Calculated properties

Crystal	System	Method	Remark	Result
bare AlN (11-20) surface	neutral C atom on N's site, 1.07 nm² surface cell	r2SCAN+rVV10	-	change in the cell's outward dipole (with C in the top atomic layer, from the slab with C in the fifth atomic layer) -0.03 e Å; change in the cell's outward dipole (with C in the second atomic layer, from the slab with C in the fifth atomic layer) 0.00 e Å; change in the cell's outward dipole (with C in the third atomic layer, from the slab with C in the fifth atomic layer) 0.03 e Å; change in the cell's outward dipole (with C in the fourth atomic layer, from the slab with C in the fifth atomic layer) -0.01 e Å
H-covered Si0.5Ge0.5(100) surface (2×1, 1 H on each dimer atom)	etch step (*Ge)(*GeH)(*Si)SiF + HF(g) → (*GeH)(*Si)SiF2 + *GeH (HF breaking the Si-Ge back bond), scission of the 2.39 Å bond at the Si center initially coordinated by one F (1.61 Å), one Si (2.36 Å) and two Ge (2.39, 2.46 Å), 1.22 nm² cell	r2SCAN+rVV10	one random arrangement of the alloy	transition-state shift in the cell's outward dipole moment, referenced to the surface before the step -0.04 e Å; transition-state Hirshfeld charge of the reacting germanium atom -0.04 e; transition-state Hirshfeld charge of the reacting silicon atom 0.25 e; transition-state Hirshfeld charge of the reacting fluorine atom -0.10 e; transition-state Hirshfeld charge of the reacting hydrogen atom 0.07 e; outward supercell dipole with surface-bound products minus that of the starting surface -0.10 e Å
H-terminated Si(111) (one H per surface Si atom)	etch step (*Si)3SiCl + H2O(g) → (*Si)2SiCl(OH) + *SiH (H2O breaking the Si-Si back bond), 1.15 nm² supercell	r2SCAN+rVV10	-	transition-state shift in the cell's outward dipole moment, referenced to the surface before the step 0.19 e Å; transition-state Hirshfeld charge of the reacting oxygen atom -0.17 e; transition-state Hirshfeld charge of the reacting hydrogen atom 0.04 e; outward supercell dipole with surface-bound products minus that of the starting surface 0.13 e Å
bare wurtzite ZnO(10-10)	etch step CHF3(g) → CHF2 (on 1 O) + F (on 2 Zn) (CHF3 breaking its C-F bond), 1.34 nm² cell	r2SCAN+rVV10	-	outward supercell dipole with surface-bound products minus that of the starting surface -0.16 e Å
otherwise hydrogen-covered (000-1) face of 4H-SiC	reaction H(g) + CH3* → CH4(g) (abstraction by a radical) at a surface C atom, with H bonded to a neighboring C, cell area 0.98 nm²	r2SCAN+rVV10	-	Δμz per cell at the TS relative to the surface before reaction (z along the outward normal) -0.16 e Å; shift in the cell's dipole toward the vacuum after the step and purge of any gaseous product, referenced to the pre-step surface -0.02 e Å
OH-terminated α-quartz SiO2(0001) (geminal silanols, 9.7 OH/nm²)	etch step (*O)2SiF2 + CF2(g) → (*O)SiF2-CF2-*O (CF2 inserting into the Si-O back bond), 1.44 nm² supercell	r2SCAN+rVV10	-	outward supercell dipole with surface-bound products minus that of the starting surface 0.07 e Å
Si3N4 (amorphous, surface NH2: 4.3 nm⁻², surface NH: 4.3 nm⁻²)	etch step (*N)3SiF + HCl(g) → (*N)2SiClF + *NH (HCl breaking the Si-N back bond), attack on the 1.74 Å bond of the Si with pre-reaction bonds to F (1.61 Å) and N (1.74, 1.74, 1.75 Å), in a cell of 1.16 nm²	r2SCAN+rVV10	one patch of a glass that a learned potential made; one site of one small amorphous model; the saddle covers only a later part of the step; the surface is metastable, as it has a lower form	transition-state shift in the cell's outward dipole moment, referenced to the surface before the step -0.49 e Å; transition-state Hirshfeld charge of the reacting nitrogen atom -0.25 e; transition-state Hirshfeld charge of the reacting silicon atom 0.52 e; transition-state Hirshfeld charge of the reacting chlorine atom -0.28 e; transition-state Hirshfeld charge of the reacting hydrogen atom 0.05 e
adsorbate-free MgO(100)	etch step PF3(g) → F (on 2 Mg) + PF2 (on 2 Mg and 1 O) (PF3 breaking its P-F bond), 1.41 nm² supercell	r2SCAN+rVV10	the saddle covers only a later part of the step; the saddle may be that of another motion	transition-state shift in the cell's outward dipole moment, referenced to the surface before the step -0.48 e Å
(000-1) face of 4H-SiC terminated by hydrogen	neutral Ge atom on Si's site, 0.98 nm² surface cell	r2SCAN+rVV10	-	change in the cell's outward dipole (with Ge in the second atomic layer, from the slab with Ge in the sixth atomic layer) 0.01 e Å; change in the cell's outward dipole (with Ge in the fourth atomic layer, from the slab with Ge in the sixth atomic layer) 0.00 e Å
amorphous Al2O3 with an areal fluorine density of 7.2 atoms/nm²	etch step *AlF2 + HCl(g) → *AlF2-Cl + H (on 1 O) (HCl splitting its H-Cl bond), initial bond lengths of the site's one Al: Al–F 1.65 and 1.72 Å, Al–O 1.79 and 1.82 Å, 1.11 nm² surface cell	r2SCAN+rVV10	one patch of a glass that a learned potential made; one site of one small amorphous model; the surface is metastable, as it has a lower form	outward supercell dipole with surface-bound products minus that of the starting surface -0.16 e Å
Ge(110), with one H on each top Ge atom	etch step (*Ge)(*GeH)GeF2 + HF(g) → (*Ge)GeF3 + *GeH2 (HF breaking the Ge-Ge chain bond; once the site has reacted with 1 HF), 1.36 nm² cell	r2SCAN+rVV10	-	transition-state shift in the cell's outward dipole moment, referenced to the surface before the step -0.13 e Å; transition-state Hirshfeld charge of the reacting fluorine atom -0.15 e; transition-state Hirshfeld charge of the reacting hydrogen atom 0.05 e; outward supercell dipole with surface-bound products minus that of the starting surface -0.18 e Å
adsorbate-free GaN(10-10)	etch step CH2F2(g) → CH2F (on 1 N) + F (on 1 Ga) (CH2F2 breaking its C-F bond), 0.99 nm² supercell	r2SCAN+rVV10	-	outward supercell dipole with surface-bound products minus that of the starting surface -0.33 e Å
a-Si2N2O with coverages of 1.7 nm⁻² for NH2, 3.4 nm⁻² for OH and 3.4 nm⁻² for NH	etch step (*NH)(*O)SiF2 + HF(g) → (*O)SiF3···*NH2 (HF adding across the Si-N back bond; once the site has reacted with 1 HF), Si–F = 1.58/1.60 Å, Si–O = 1.62 Å and Si–N = 1.68 Å at the reacting Si before the step, 1.18 nm² supercell	r2SCAN+rVV10	its edge-sharing tetrahedra may be unusually reactive; one patch of a glass that a learned potential made; one site of one small amorphous model; the surface is metastable, as it has a lower form	outward supercell dipole with surface-bound products minus that of the starting surface -0.48 e Å